At the rev-vdW-DF2 level, RuNb4 (R-3m) shows an enthalpy of formation of -0.2 eV/atom. According to r2SCAN, BaCaSr4In2O2 (I4/mmm) has a computed bandgap energy of 0.0 eV. According to HSE06, Pt3Ir6Zr2Hf (C2/m) has a bulk modulus of 289 GPa. According to PBEsol, BaAl2Te4 (I422) has a computed bandgap energy of 1.4 eV. At the r2SCAN level, PbSnZn2Te4 (C2/m) shows an average volume per atom of 28 Å^3/atom. According to PBEsol+DMFT, Ag3V (Pm-3m) (on the lattice of VPd3) has a largest long-lived d-shell local moment in the paramagnetic state of 3.432 μB and a largest instantaneous d-shell moment m_inst of 3.588 μB. At the PBEsol0 level, SnHfZn2O6 (R3) shows a polycrystalline shear wave velocity of 2.595 km/s and a θD from the mean sound velocity of 389.3 K. According to r2SCAN, rhombohedral barium bismuthate (+2.25% biaxial strain in the (11-20) plane) (remark: doubtful: the cells may differ in a second way, such as a distortion that only some of them made, so their differences needn't come from the stated change) has a strain energy per atom of 5.690 meV/atom. At the SevenNet-l3i5 (machine-learned potential) level, SnTi6Sb2 (P-62m) (remark: doubtful: it relaxed to a cell whose proportions differ from the given one's by over 8%) shows a bulk modulus of 117 GPa. At the PBEsol level, Ga2InB2Sb5 (R3m) shows a θD from the mean sound velocity of 265.7 K. At the HSE06 level, SnSrO2 (Pmmn) shows a computed bandgap energy of 1.8 eV. According to PBEsol, SrSbAs2 (C2/m) has a Γ-point frequency of the computational cell's topmost phonon branch of 226.6 cm-1 and an E_mix (ref. SrSb3 and SrAs3, both C2/m) of 14.93 meV/atom. According to r2SCAN, Ag4KNBr2 (R-3m) has an average volume per atom of 23 Å^3/atom. At the HSE06 level, GaAg2BSe4 (I-4) shows a computed bandgap energy of 1.9 eV. According to PBEsol, In6Ir (P4/mmm) (at 2 GPa) (remark: doubtful) has an electronic density of states near the Fermi level (within about 0.2 eV) of 0.452 states/eV per atom. At the PBEsol level, Ru4NiPdAl4 (Amm2) shows a computed bandgap energy of 0.0 eV. According to PBEsol, Cu3AgPt (R3m) has a bulk modulus of 177 GPa. According to HSEsol, MgRh2In (Fm-3m) has an electronic density of states near the Fermi level (within about 0.2 eV) of 0.253 states/eV per atom and an average Fermi velocity of 9.089 10⁵ m/s. At the r2SCAN level, Ni2HfSi2 (I4/mmm) (at 10 GPa) shows a lowest optical phonon frequency at Γ (imaginary shown as negative) of 155.9 cm-1. At the PBEsol level, Al5PAsSb3 (R3m) shows a polycrystalline shear wave velocity of 2.908 km/s and a θD from the mean sound velocity of 325.2 K. According to PBEsol, AuAgY2Ca2Te6 (Amm2) has an aggregate compressional wave velocity VP of 3.036 km/s, a polycrystalline shear wave velocity of 1.370 km/s and a θD from the mean sound velocity of 151.3 K. At the MACE-MPA-0 (machine-learned potential) level, Cu2RuV (P4/mmm) shows an average volume per atom of 13 Å^3/atom. According to rVV10, NbTiSe4 (P2/m) (+1% biaxial strain in the (001) plane) (remark: without LO-TO splitting) has a highest-frequency Γ mode without LO–TO splitting of 282 cm-1. According to PBEsol, Ag2ScLaF8 (I4/mmm) has a static εr of 13.